Calculated properties

Crystal & Case & Functional & Remark & Result \\
\hline
[Rh(C2H3N3)(H2O)5]³⁺ in aqueous solution & octahedral, singlet, ligand bound by 1 ring N, protonated at ring N; ligand, in any protonation state: 1,2,4-triazole & B3LYP-D4/C-PCM with no outer waters & - & O-H bond distance (most positive H) 0.976 angstrom; zero-point energy (ZPE) 507.0 kJ mol⁻¹; CN of Rh 6 \\
aqueous [Pb(HPO4)(H2O)4] complex & roughly square pyramidal, singlet, ligand bound by 1 phosphoryl O, protonated at phosphoryl O; ligand, in any protonation state: phosphate & B3LYP-D4/C-PCM with no outer waters & - & O-H bond distance (most positive H) 0.972 angstrom; zero-point energy (ZPE) 326.4 kJ mol⁻¹; CN of Pb 5 \\
aqueous [Hg(NO3)2(H2O)4] complex & distorted octahedral, singlet, ligand bound by 2 O; ligand, in any protonation state: nitrate & B3LYP-D4/C-PCM with no outer waters & - & O-H bond distance (most positive H) 0.972 angstrom; zero-point energy (ZPE) 339.0 kJ mol⁻¹; CN of Hg 6 \\
aqueous [Co(C2H5O7P2)(H2O)3] & octahedral, quintet, ligand bound by 1 alcohol O and 2 phosphoryl O, protonated at phosphoryl O ×2; ligand, in any protonation state: 1-hydroxyethane-1,1-diphosphonate & B3LYP-D4/C-PCM with no outer waters & a ligand is largely a radical, so the oxidation state is only formal & O-H bond distance (most positive H) 0.974 angstrom; zero-point energy (ZPE) 442.1 kJ mol⁻¹; CN of Co 6 \\
aqueous [Ta(C6H5O)(OH)5]⁻ & octahedral, singlet, ligand bound by 1 phenolic O; ligand, in any protonation state: phenolate & B3LYP-D4/C-PCM with no outer waters & - & O-H bond distance (most positive H) 0.968 angstrom; zero-point energy (ZPE) 413.5 kJ mol⁻¹; CN of Ta 6 \\
aqueous [B(C2H3O2)2(OH)(H2O)] complex & tetrahedral, singlet, ligand bound by 2 carboxyl O; ligand, in any protonation state: acetate & B3LYP-D4/C-PCM with no outer waters & - & O-H bond distance (most positive H) 0.975 angstrom; zero-point energy (ZPE) 387.8 kJ mol⁻¹; CN of B 4 \\
[Mn(NH3)5(H2O)]³⁺ in aqueous solution & six-coordinate octahedral, quintet spin state & B3LYP-D4/C-PCM with no outer waters & - & O-H bond distance (most positive H) 0.971 angstrom; zero-point energy (ZPE) 573.2 kJ mol⁻¹; CN of Mn 6 \\
aqueous [Sn(HSO4)(SO4)(OH)(H2O)3] complex & octahedral, singlet, ligand bound by 2 sulfuryl O, protonated at sulfuryl O; ligand, in any protonation state: sulfate & B3LYP-D4/C-PCM with no outer waters & - & O-H bond distance (most positive H) 0.976 angstrom; zero-point energy (ZPE) 353.6 kJ mol⁻¹; CN of Sn 6 \\
aqueous [Cr(H3SiO4)(OH)(H2O)4]⁺ & octahedral, quartet, ligand bound by 1 O, protonated at O ×3; ligand, in any protonation state: silicate & B3LYP-D4/C-PCM with no outer waters & - & O-H bond distance (most positive H) 0.973 angstrom; zero-point energy (ZPE) 425.9 kJ mol⁻¹; CN of Cr 6 \\